## monoclinic HfO₂, titanium on the hafnium site next to an oxygen monovacancy (Ti_Hf–V_O), charge -2, spin 1, on the O site with 4 Hf at a mean 2.20 Å, about C1 symmetry, nucleus: Ti with 6 O at 2.13 to 2.29 Å, part of the defect and with the most spin
r2SCAN on HSE06 geometries results
remark: transition-metal guests' couplings missed their lab check; much of the isotropic part may be the PAW potential's error; the orbital term is left out, and may be large; in a test radical the isotropic part was over 25% off the all-electron value
⁴⁷Ti isotropic hyperfine coupling constant: 7.84 MHz

## rutile TiO₂ (space group P4₂/mnm, no. 136), copper on the titanium site (Cu_Ti), charge 0, spin 3/2, about C1 symmetry, nucleus: Ti with 6 O at 1.88 to 2.10 Å, 3.49 Å from the atom with the most spin
PBEsol on HSE06 geometries results
remark: hardly checked against measurements for such a metal; a lower, rearranged state exists
⁴⁷Ti isotropic hyperfine coupling constant: -0.43 MHz
anisotropic HFCC b(⁴⁷Ti) in A∥ = A_iso + 2b: -0.17 MHz

## HfZrO4 (space group Pc), Ti on Hf's site, polar orthorhombic phase, Hf and Zr in alternate (001) planes, charge -2, spin 1, about C1 symmetry, nucleus: Ti with 7 O at 2.15 to 2.41 Å, part of the defect and with the most spin
PBEsol on HSE06 geometries results
remark: transition-metal guests' couplings missed their lab check; much of the isotropic part may be the PAW potential's error; the orbital term is left out, and may be large
⁴⁷Ti isotropic hyperfine coupling constant: 28.5 MHz